First-principles data

- SnMnIn (space group No. 129): HSE12s density of states within about 0.4 eV of the Fermi energy 0.294 states/eV per atom, spin polarization near the Fermi level 3.65 %, largest atomic spin magnetic moment 4.574 μB
- Nb2FePb3O9 (space group No. 164): LDA calculated band gap 0.52 eV
- TaVPd2Si4 (space group P4/mmm): N12 atomic volume 13.8 A^3/atom
- O1-NiO2: LDA (remark: doubtful: it relaxed to a cell whose proportions differ from the given one's by over 8%) atomic volume 9.2 A^3/atom
- SnCd2Zn3Te6 (space group P3m1): PET-OMat-S (machine-learned potential) atomic volume 34.2 A^3/atom
- Ru3CN2 (space group No. 38): GGA-PBEsol atomic volume 10.3 A^3/atom
- Ga2AuLa3 (space group No. 123), -0.75% isotropic strain within the (001) plane: GGA-PBEsol (remark: without LO-TO splitting) highest-frequency Γ mode without LO–TO splitting 132 1/cm
- Ni4AuPdRh2Ge4 (space group No. 107): r²SCAN density of states within about 0.4 eV of the Fermi energy 0.299 states/eV per atom
- AlZnScO4 (space group No. 160): HSE12s calculated E_g^dir 5.523 eV
- Sn2Ge3SeTe4 (space group No. 44): HSE calculated band gap 0.20 eV
- CdSiN2 (space group No. 122): r²SCAN formation energy from the elements -0.73 eV atom⁻¹
- CoLi2Sr2O2S2 (space group No. 139), +0.75% uniaxial strain parallel to [001]: r²SCAN density of states within about 0.2 eV of the Fermi energy 0.223 states/eV per atom, spin polarization near the Fermi level -75.82 %, largest atomic spin magnetic moment 2.202 μB, strain energy 0.143 meV per atom, uniaxial stress (+ tensile, − compressive) 0.609 GPa